DFT results

| Crystal | Case | Method | Remark | ΔE_elec of reaction [eV] | Reaction free energy at 200 °C with each gas at 1 bar [eV] | Reaction free energy at 300 °C with each gas at 1 bar [eV] | Reaction free energy at 400 °C with each gas at 1 bar [eV] |
|---|---|---|---|---|---|---|---|
| reaction Ir(CH2CHCH2)(CO)3(g) + 7/4 O2(g) → Ir(s) + CH2CCH2(g) + 3 CO2(g) + 1/2 H2O(g) | - | RPBE//rev-vdW-DF2 | this method missed its lab check, putting depositions too far uphill | -7.29 | -8.22 | -8.42 | -8.61 |
| reaction Mo((CH3)3CN)2(N(CH3)2)2(g) + 2 SiH2I2(g) → MoSi2(s) + 2 CH3C(CH2)CH3(g) + 2 CH3NCH2(g) + 4 H2(g) + 2 I2(g) + N2(g) | - | r2SCAN+rVV10//rev-vdW-DF2 | this method missed its lab check, putting depositions too far uphill | 5.53 | -0.41 | -1.47 | -2.53 |
| reaction Ni(iPr-amd)2(g) + SiH3Cl(g) → NiSi(s) + 2 CH3CH(CH3)NCHCH3(g) + 4/3 CH3CCH(g) + 2 HCN(g) + 10/3 H2(g) + HCl(g) | iPr-amd: N,N'-diisopropylacetamidinate | r2SCAN+rVV10//rev-vdW-DF2 | this method missed its lab check, putting depositions too far uphill | 7.30 | 0.71 | -0.45 | -1.62 |
| reaction Ru(C2H5)Cp(CO)2(g) + 71/8 O2(g) → Ru(s) + 9 CO2(g) + 13/4 H2(g) + 7/4 H2O(g) | - | RPBE//rev-vdW-DF2 | this method missed its lab check, putting depositions too far uphill | -35.84 | -38.25 | -38.69 | -39.13 |
| overall reaction WCl5(g) + (5/2) Al(CH3)3(g) → W(s) + (5/2) Al(CH3)Cl2(g) + (5/2) C2H6(g) | - | rev-vdW-DF2 | this method missed its lab check, putting depositions too far uphill | -6.37 | -6.66 | -6.75 | -6.84 |
| reaction 3 Zr(CH3)2Cp2(g) + 2 SiCl4(g) → ZrSi2(s) + 2 ZrCl4(g) + 6 C2H4(g) + 12 C2H2(g) | - | RPBE//rev-vdW-DF2 | this method missed its lab check, putting depositions too far uphill | 23.79 | 10.64 | 8.15 | 5.67 |
| reaction Co(acac)3(g) + 1/2 Si2H6(g) → CoSi(s) + 9/2 C2H4(g) + 6 CO(g) + 3 H2(g) | acac: acetylacetonate | rev-vdW-DF2 | this method missed its lab check, putting depositions too far uphill | 9.69 | -0.19 | -2.00 | -3.79 |
| reaction Mo2N(s) + MoCl4(g) → 2 MoCl2(s) + MoN(s) | - | RPBE//rev-vdW-DF2 | this method missed its lab check, putting depositions too far uphill | -1.10 | 0.18 | 0.43 | 0.68 |
| overall reaction 8 Ti(CH3)Cl3(g) + 2 SiH4(g) → TiSi2(s) + 3 TiCl4(g) + 4 TiCl3(g) + 8 CH4(g) | - | RPBE//rev-vdW-DF2 | this method missed its lab check, putting depositions too far uphill | -4.32 | -6.17 | -6.67 | -7.15 |
| overall reaction MoBr4(g) + (3/2) H2(g) = Mo(s) + (1/2) Br2(g) + 3 HBr(g) | - | r2SCAN+rVV10//rev-vdW-DF2 | this method missed its lab check, putting depositions too far uphill | 1.75 | 1.14 | 1.02 | 0.91 |
| the reaction Hf(CH3O)(MeCp)2(CH3)(g) + 2 SiH2I2(g) → HfSi(s) + 2 cyclo[C(CH2)CHCHCHCH](g) + SiI4(g) + HCHO(g) + 3 H2(g) + CH4(g) | - | optB88-vdW//rev-vdW-DF2 | this method missed its lab check, putting depositions too far uphill | 5.13 | 1.59 | 0.97 | 0.34 |
| the reaction 1/3 [CuCl]3(g) + 1/2 SiH4(g) → Cu(s) + 1/2 SiCl2(g) + H2(g) | - | optB88-vdW//rev-vdW-DF2 | this method missed its lab check, putting depositions too far uphill | -0.30 | -0.70 | -0.77 | -0.85 |